PBEsol run on Zn replacing Co at the Σ11 (113)[1-10] STGB in fluorite-structure CoSi2, one solute atom per 0.94 nm² (remark: not checked against measurements) finished: E_seg at the most stable segregation site, relative to a substitutional site in bulk CoSi2 (negative if bound) = -0.37 eV